Computed values

Task: estimate the GGA-PBE result for F substituting for O (next to 6 Zn) in MgZn3O4 [R-3m] (1 in 16).
Answer: substitutional energy 0.4 eV

Task: estimate the GGA-PBE result for a Sb-on-Ge substitution (SbGe) (site 3 of 4) in Si2CGe [Cm, No. 8] (sublattice concentration 1/8).
Answer: substitutional energy 1.6 eV

Task: estimate the GGA-PBE result for a Fe-on-Ni substitution (FeNi) (site 2 of 2) in Co2Ni3Si10 [C2/m, No. 12] (sublattice concentration 1/6).
Answer: substitutional energy -0.1 eV

Task: estimate the GGA-PBEsol result for an O-on-N substitution (ON) in NaLiAsPN4 [I-4, No. 82] (sublattice concentration 1/16).
Answer: substitutional energy -1.7 eV

Task: estimate the SevenNet-l3i5+D3(BJ) (machine-learned potential) result for Ti substituting for In in ScInO3 [R3c] (1 in 8).
Answer: substitutional energy -3.3 eV

Q: What does GGA-PBEsol give for Si substituting for Ga in A15 Nb3Ga [Pm-3n] (1 in 8)?
A: The substitutional energy is -0.8 eV.

Task: estimate the DFT-LDA result for an Al-on-Si substitution (AlSi) (site 2 of 3) in Ge7Si3 [Cm, No. 8] (sublattice concentration 1/9) (remark: doubtful: it includes the strain energy of another functional's geometry).
Answer: substitutional energy 0.3 eV

Q: What does GGA-PBEsol give for a Nb-on-Ti substitution (NbTi) in HfTiO4 [I-4m2, No. 119] (-1.6% (001) epitaxial strain, dopant fraction 1/5)?
A: The substitutional energy is 1.4 eV.

Q: What does PET-MAD-S 1.6 (machine-learned potential) give for Nb substituting for Sb in LaSbTe [Cmme] (under +0.8% of biaxial strain in the (110) plane (on the ordered crystal's own axes), 1 in 8)?
A: The substitutional energy is 3.4 eV.

Task: estimate the MACE-MPA-0 (machine-learned potential) result for a Mn-on-vanadium substitution (Mn_V) in VN [P6_3/mmc, No. 194] (sublattice concentration 1/18).
Answer: substitutional energy 1.1 eV

Q: What does DFT-LDA give for O substituting for N (site 2 of 4) in Mg2GeSiN4 [Pc] (1 in 16) (remark: doubtful: it includes the strain energy of another functional's geometry)?
A: The substitutional energy is -0.4 eV.

Task: estimate the AM05 result for a mercury-for-scandium substitution in Al2ScN3 [P6_3mc] (1 in 6) (remark: doubtful: it includes the strain energy of another functional's geometry).
Answer: substitutional energy 6.6 eV

Q: What does r²SCAN give for a Se-on-As substitution (SeAs) in K2Mg2SbAs [C2/c, No. 15] (sublattice concentration 1/4) (remark: doubtful)?
A: The substitutional energy is 0.2 eV.

Q: What does PET-OMat-S (machine-learned potential) give for a Hf-on-Na substitution (HfNa) in BaNaP6 [Cm, No. 8] (sublattice concentration 1/4)?
A: The substitutional energy is -0.3 eV.

Q: What does SevenNet-0 (machine-learned potential) give for a N-on-O substitution (NO) (next to 2 Zr) in Pb2ZrTiO6 [Pm, No. 6] (sublattice concentration 1/18) (remark: doubtful: it relaxed to a cell whose proportions differ from the given one's by over 8%)?
A: The substitutional energy is 4.5 eV.

Q: What does GGA-PBEsol give for a Si-on-Ga substitution (SiGa) (next to 4 Bi) in InGa2SbBi2 [P3m1, No. 156] (sublattice concentration 1/8)?
A: The substitutional energy is 0.9 eV.

Task: estimate the rVV10 result for Se substituting for S (site 4 of 4) in 6R-TaS2 [R3m] (1 in 16).
Answer: substitutional energy 0.6 eV

Task: estimate the SevenNet-0 (machine-learned potential) result for In substituting for W (site 2 of 2) in WN [P63/mmc] (1 in 16).
Answer: substitutional energy 1.8 eV

Q: What does AM05 give for a P-on-Se substitution (PSe) in LaCuOSe [P4/nmm, No. 129] (sublattice concentration 1/8) (remark: doubtful: it includes the strain energy of another functional's geometry)?
A: The substitutional energy is 1.0 eV.

Q: What does GGA-PBEsol give for a N-on-C substitution (NC) (site 5 of 6) in GeSi5C6 [P3m1, No. 156] (sublattice concentration 1/24)?
A: The substitutional energy is -0.4 eV.

Task: estimate the MACE-MPA-0 (machine-learned potential) result for Ti substituting for Ca in CaGe2 [P-3m1] (1 in 9).
Answer: substitutional energy 1.8 eV

Q: What does GGA-PBE give for a Ga-on-Cd substitution (GaCd) in CdHgSe2 [P3m1, No. 156] (sublattice concentration 1/9) (remark: doubtful: it includes the strain energy of another functional's geometry)?
A: The substitutional energy is 0.5 eV.

Task: estimate the r²SCAN result for Al substituting for Ga in In3GaP4 [Amm2] (1 in 4) (remark: doubtful: it includes the strain energy of another functional's geometry).
Answer: substitutional energy -0.5 eV

Task: estimate the MACE-MPA-0 (machine-learned potential) result for a C-on-N substitution (CN) in Ga2NP [R3m, No. 160] (sublattice concentration 1/7).
Answer: substitutional energy 1.4 eV